First-principles data

Q: What does rev-vdW-DF2 with spin-orbit coupling give for a heterostructure of monolayer PtS₂ on polar monolayer α-In₂Se₃ (2×2 on √3×√3 cells, rotated by 30°, the polar layer strained to fit, the polar layer's dipole away from PtS2, which lies on its sixfold side) (remark: not checked against measurements)?
A: The valence band maximum relative to the vacuum above (at 0.73 of the way from Γ to K in the supercell's folded zone) is -6.305 eV, the projected weight of the highest-energy valence band state on layer 1 from the bottom is 22 %, the projected weight of the highest-energy valence band state on layer 2 from the bottom is 78 %, the energy of the conduction band bottom at the supercell zone center relative to the top-side vacuum is -5.760 eV, the layer 1 contribution to the CBM (layers counted from the bottom) is 94 % and the layer 2 contribution to the CBM (layers counted from the bottom) is 6 %.

Q: What does r2SCAN+rVV10 give for the reaction Hf(NEtMe)4 → C12H31HfN4* + H* (by C-H scission; Hf(NEtMe)4 = tetrakis(ethylmethylamido)hafnium) at a full inhibitor layer of butanal (bound by butanal → C4H7O* + ½ H2; 3.8 per nm²), less one molecule per cell, on Ru(0001) (clean surface) (1.57 nm² cell) (remark: not checked against measurements; the inhibitors move aside, over an unknown barrier)?
A: The apparent activation energy relative to the separated reactants is -0.27 eV, the activation barrier relative to the adsorbed state is 0.94 eV, the increase in TS energy caused by the inhibitor, relative to the uninhibited surface, each at its best site is 3.19 eV and the reaction energy from the separated reactants to the adsorbed products is -1.13 eV.

Q: What does B2GP-PLYP-D3(BJ)//ωB97X-D3(BJ) give for dissociative electron capture by gaseous Mo(CO)₅(N₂) to form the Mo(CO)₄(N₂)⁻ anion and neutral CO (remark: not checked against measurements)?
A: The Eth (thermochemical, 0 K) is -0.07 eV.

Task: estimate the optB88-vdW//rev-vdW-DF2 result for *SiCl₃CH₃ → *CH₃ + *SiCl₃ on the Si-terminated (111) facet of NiSi₂ (remark: the same calculation in rev-vdW-DF2 missed its lab check).
Answer: activation energy (Ea) relative to the adsorbed reactant state 1.86 eV and transition-state energy referenced to the vapour-phase reactant 1.33 eV

Task: estimate the rev-vdW-DF2//r2SCAN+rVV10 result for EtSH adsorbed on amorphous HfO2 with 6.7 F per nm² (coverage 0.84 per nm², intact) (remark: not checked against measurements; one small patch, and a learned potential made the glass; the surface is metastable, as it has a lower form).
Answer: adsorption energy (negative if bound) -1.02 eV

Q: What does PBEsol on HSE06 geometries give for the C–F complex (C_{Si}–Fᵢ) in c-silicon (charge 0, spin 1/2, about Cs symmetry, nucleus: Si with 4 Si at 2.35 to 2.41 Å, 4.17 Å from the atom with the most spin, mean of 2 alike) (remark: this charge is never the stable one; probably depends on the cell's size)?
A: The net unpaired spin inside the atomic Voronoi polyhedron is 0.006 electrons.

Task: estimate the r2SCAN result for a Ga atom (bonded to 5 O at 1.82 to 2.01 Å) in amorphous InGaZnO₄ (defect-free, quenched sample 8) (remark: such values missed their lab check; a learned potential made the glass).
Answer: C_Q (e²qQ/h) of ⁷¹Ga 29.0 MHz and electric field gradient asymmetry parameter 0.54

Q: What does r2SCAN + Boltzmann transport with a constant relaxation time give for RuLaSi₂ in P2₁/m (r2SCAN structure, axes b < a < c) (remark: this method missed its lab check on Hall coefficients for a constant mean free path; a component's sign depends on the scattering that is assumed)?
A: The orientationally averaged weak-field ordinary Hall coefficient at 295 K is 1.59 ×10⁻¹⁰ m³/C.

Task: estimate the r2SCAN+rVV10 result for the etch step *RhBr2 + *Br → RhBr3(g) (the Rh is an adatom, and takes Br from the terrace) on (111) surface of rhodium carrying 1.0 Br per nm² on the terrace (0.99 nm² cell) (remark: not checked against measurements; a higher saddle may lie on the way; r2SCAN+rVV10's magnetism here may be an artefact; the open-shell product is less sure).
Answer: maximum energy climb along the path through desorption, from any state to a later one 6.12 eV

Task: estimate the HISS result for an O vacancy near the interface of amorphous SiO2 on amorphous InGaZnO4 (5.3 Å into the amorphous InGaZnO4 from interface 2, at a site bonded to 2 In + 2 Zn, Fermi level at the VBM of amorphous InGaZnO4, against O2 molecules) (remark: one site in one model; not checked against measurements).
Answer: defect formation energy in charge state 0 3.88 eV

Task: estimate the scalar-relativistic ωB97M-V result for the germanium–niobium neutral-atom pair in isolation (lowest electronic state found, relative to the separate atoms) (remark: not checked against measurements).
Answer: E_int at R = 2.2 Å -1.807 eV

Q: What does CCSD(T)//ωB97X-D3(BJ) give for gaseous SiBrI2 (name: bromodiiodosilyl radical)?
A: The adiabatic IP is 7.31 eV.

Q: What does r2SCAN molecular dynamics give for the recoil ejection of SiF2 from the surface of α-quartz SiO2(0001) with 9.7 F per nm² (kick along the outward normal to the group SiF2 as a whole, which has 2 Si-O bonds to the surface and whose Si lies 1.29 Å below the highest atom, 1.44 nm² cell at 0 K, one trajectory after a recoil of 17.83 eV) (remark: may be off, as the trajectory didn't conserve energy well)?
A: The sphere-integrated magnetic moment on the SiF₂ fragment after 7.5 fs is 0.00 μ_B, the sphere-integrated magnetic moment on the SiF₂ fragment after 16.46 fs is 0.00 μ_B, the sphere-integrated magnetic moment on the SiF₂ fragment after 26.15 fs is 0.00 μ_B, the sphere-integrated magnetic moment on the SiF₂ fragment after 42.21 fs is 0.00 μ_B, the sphere-integrated magnetic moment on the SiF₂ fragment after 79.44 fs is 0.00 μ_B and the sphere-integrated magnetic moment on the SiF₂ fragment after 157.06 fs is 0.00 μ_B.

Task: estimate the ωB97X-D3(BJ) result for the product complex of the gas-phase reaction Si(OCH3)3(CH2CH2CH3) + Si(O)(OSiH3)3 → Si(OCH3)3(CH2CH2CH2) + Si(OH)(OSiH3)3 (doublet; second reactant: a molecular model of a non-bridging oxygen, which is an Si-O radical; surface modeled: silica).
Answer: scissile C–H bond distance 3.31 Å, bond order (Mayer) of the C–H bond broken on going from reactants to products 0.00, r_O–H (bond formed during the reaction) 0.98 Å and MBO of the O–H bond that forms in the reaction 0.91

Task: estimate the CCSD(T)//ωB97X-D3(BJ) result for gaseous AsO2Br (name: bromodioxoarsenic) (remark: not checked against measurements).
Answer: vertical ionization energy 11.86 eV, adiabatic IP 11.38 eV, electron affinity (vertical) 1.42 eV, adiabatic electron affinity 2.92 eV and anion vertical electron detachment energy (VEDE) 3.80 eV

Q: What does r2SCAN give for an unsaturated bond on a Ge atom bonded to three other Ge atoms, close to the interface of GeO₂ on Ge(001), model 2 (0.0 Å into the Ge from interface 2, Fermi level at the VBM of Ge, against H2 molecules) (remark: one site in one model; not checked against measurements)?
A: The ΔEf (q = +1) from the H-terminated site is 1.22 eV, the ΔEf (q = 0) from the H-terminated site is 0.69 eV and the ΔEf (q = -1) from the H-terminated site is 0.53 eV.